## Al7Ti3 (C2/m)
r2SCAN results
density of states within about 0.2 eV of the Fermi energy: 0.441 states/eV per atom

## BiIn4S3 (I4/mmm), under 6 GPa pressure
PBEsol results
density of states within about 0.2 eV of the Fermi energy: 0.342 states/eV per atom

## Co4Ta5W (P4/mmm), under 3 GPa pressure
HISS results
density of states within about 0.2 eV of the Fermi energy: 0.637 states/eV per atom

## InNi2PdSb (P3m1)
HSE06 results
density of states within about 0.2 eV of the Fermi energy: 0.380 states/eV per atom

## ordered Hf0.2Zr0.8Zn (P4/mmm), -0.8% uniaxial strain parallel to [100]
r2SCAN+SOC results
density of states within about 0.2 eV of the Fermi energy: 0.249 states/eV per atom

## Au2LaSi2 (P4/nmm)
BEEF-vdW results
density of states within about 0.2 eV of the Fermi energy: 0.329 states/eV per atom

## Ti3Mo5 (P4/mmm), +1.2% biaxial strain in the (110) plane
HSE06 results
density of states within about 0.2 eV of the Fermi energy: 0.870 states/eV per atom
strain energy: 0.955 meV/atom
average in-plane normal stress (+ tensile, − compressive): 2.075 GPa

## HfCdGa2 (P4/mmm), on the lattice of HfZnGa2
MS-PBEl results
density of states within about 0.2 eV of the Fermi energy: 0.278 states/eV per atom
avg. Fermi velocity vF: 8.540 10⁵ m/s

## NaS2Ti (P-3m1)
revTPSS results
density of states within about 0.2 eV of the Fermi energy: 0.592 states/eV per atom
avg. Fermi velocity vF: 3.200 10⁵ m/s

## IrRu7 (Fm-3m), [110]–[001] shear strain: +2.25%
LAK results
density of states within about 0.2 eV of the Fermi energy: 0.965 states/eV per atom

## Nb5MnRh4 (P4/mmm)
LDA results
density of states within about 0.2 eV of the Fermi energy: 0.854 states/eV per atom

## Cd3SeTe2 (P-3m1)
WC results
density of states within about 0.2 eV of the Fermi energy: 0.419 states/eV per atom